ordered HgGe0.5Si0.5As2 (No. 82), hydrogen interstitial defect by HSE06 hybrid DFT → donor level (0/+1) above Ev 0.09 eV, donor level (0/+1) below Ec 0.00 eV
B12MgSi2 (No. 62), hydrogen interstitial defect by DD-RSH-CAM → transition level (−1/+1) above Ev 1.85 eV, transition level (−1/+1) below Ec 0.89 eV
lead tetraborate (No. 31), hydrogen interstitial defect by DD-RSH-CAM → transition level (−1/+1) above Ev 5.00 eV, transition level (−1/+1) below Ec 1.87 eV
zinc aluminate spinel (No. 227), silicon at the aluminum position by r2SCAN with HSE06 band edges → donor level (0/+1) above Ev 5.92 eV, donor level (0/+1) below Ec 0.07 eV
Cu2ZnSnS4 (I-4), Zn vacancy by r2SCAN with HSE06 band edges (remark: further charges may be stable) → acceptor level (−1/0) above Ev 0.11 eV, acceptor level (−1/0) below Ec 1.20 eV, double acceptor level (−2/−1) above Ev 0.36 eV, double acceptor level (−2/−1) below Ec 0.94 eV
Ag2GeHgS2Te2 (No. 5), germanium vacancy by r2SCAN+rVV10 with HSE06 band edges → transition level (0/+2) above Ev 0.37 eV, transition level (0/+2) below Ec 0.49 eV, acceptor level (−1/0) above Ev 0.83 eV, acceptor level (−1/0) below Ec 0.03 eV
O10Si3SrY2 (No. 2), yttrium antisite on the strontium site by DD-RSH-CAM → donor level (0/+1) above Ev 7.71 eV, donor level (0/+1) below Ec 1.14 eV, acceptor level (−1/0) above Ev 7.77 eV, acceptor level (−1/0) below Ec 1.08 eV, double acceptor level (−2/−1) above Ev 8.38 eV, double acceptor level (−2/−1) below Ec 0.48 eV
Sr2CoTaO6 (Fm-3m), Co on Ta's site by r2SCAN with HSE06 band edges (remark: further charges may be stable) → acceptor level (−1/0) above Ev 0.62 eV, acceptor level (−1/0) below Ec 3.36 eV, double acceptor level (−2/−1) above Ev 2.12 eV, double acceptor level (−2/−1) below Ec 1.86 eV, triple acceptor level (−3/−2) above Ev 2.86 eV, triple acceptor level (−3/−2) below Ec 1.12 eV
ordered Hf0.5Zr0.5O2 (No. 7), strontium at the hafnium position, an ordered alloy by HSE06 hybrid DFT (remark: the host may rearrange around Sr_Hf(+1)) → donor level (0/+1) above Ev 0.70 eV, donor level (0/+1) below Ec 4.89 eV
N3WY (No. 11), yttrium antisite on the tungsten site by r2SCAN with HSE06 band edges (remark: further charges may be stable) → double donor level (+1/+2) above Ev 0.94 eV, double donor level (+1/+2) below Ec 1.44 eV, transition level (−3/+1) above Ev 1.25 eV, transition level (−3/+1) below Ec 1.14 eV
HgBeSe2 (Pna21), Pm on Hg's site by r2SCAN with HSE06 band edges (remark: 4f levels left out) → transition level (−1/+1) above Ev 1.79 eV, transition level (−1/+1) below Ec 0.12 eV
alpha-Al2O3 (R-3c), Si on Al's site by r2SCAN meta-GGA (remark: some electrons of Si_Al(-2) may be the host's own) → double acceptor level (−2/−1) above Ev 6.89 eV
zinc-blende SiGe (F-43m), P on Si's site next to a vacancy of Ge, an ordered alloy by r2SCAN meta-GGA (remark: P_Si–v_Ge(+1) can rearrange into a lower defect; P_Si–v_Ge(0) can rearrange into a lower defect; at or just beyond a band edge in HSE06) → donor level (0/+1) above Ev -0.07 eV
monoclinic HfO2 (P21/c), Ta on Hf's site next to interstitial H by PBE0 → transition level (0/+2) above Ev 4.04 eV, acceptor level (−1/0) above Ev 5.37 eV, double acceptor level (−2/−1) above Ev 5.91 eV
Ag3AuSe2 (I4132), Sr on Ag's site by DD-RSH-CAM → donor level (0/+1) above Ev 0.94 eV, donor level (0/+1) below Ec 0.00 eV
CuS2Y (No. 62), copper antisite on the yttrium site by DD-RSH-CAM (remark: further charges may be stable) → double acceptor level (−2/−1) above Ev 1.61 eV, double acceptor level (−2/−1) below Ec 1.49 eV
CuBSe2 (Pna21), Se on B's site by r2SCAN with HSE06 band edges → donor level (0/+1) above Ev 0.50 eV, donor level (0/+1) below Ec 2.11 eV, acceptor level (−1/0) above Ev 0.84 eV, acceptor level (−1/0) below Ec 1.76 eV, double acceptor level (−2/−1) above Ev 1.86 eV, double acceptor level (−2/−1) below Ec 0.75 eV
AlLa3MgS7 (No. 173), magnesium vacancy by DD-RSH-CAM → transition level (−2/0) above Ev 1.02 eV, transition level (−2/0) below Ec 2.73 eV
AgBaFSe (No. 129), barium antisite on the silver site by r2SCAN with HSE06 band edges (remark: further charges may be stable) → transition level (−1/+1) above Ev 2.22 eV, transition level (−1/+1) below Ec 0.05 eV
Au2BaS4Sn (No. 20), tin vacancy by r2SCAN+rVV10 with HSE06 band edges → transition level (−4/−2) above Ev 1.38 eV, transition level (−4/−2) below Ec 0.10 eV
Bi6CaO20V4 (No. 2), nitrogen at the oxygen position, site 2i at 0.06 0.81 0.42 by r2SCAN with HSE06 band edges → triple donor level (+2/+3) above Ev 0.73 eV, triple donor level (+2/+3) below Ec 3.25 eV
monoclinic gallium oxide, chlorine–nitrogen complex (Cl_O–N_O) by PBE0 → double donor level (+1/+2) above Ev 1.68 eV, donor level (0/+1) above Ev 2.24 eV
ordered CuAlTe1.5S0.5 (No. 5), hydrogen interstitial defect by HSE06 hybrid DFT → transition level (−1/+1) above Ev 0.49 eV, transition level (−1/+1) below Ec 1.57 eV
cadmium germanium phosphide chalcopyrite, germanium vacancy by HSE06 hybrid DFT (remark: further charges may be stable) → transition level (0/+2) above Ev 0.36 eV, transition level (0/+2) below Ec 1.31 eV, acceptor level (−1/0) above Ev 1.59 eV, acceptor level (−1/0) below Ec 0.08 eV, double acceptor level (−2/−1) above Ev 1.59 eV, double acceptor level (−2/−1) below Ec 0.08 eV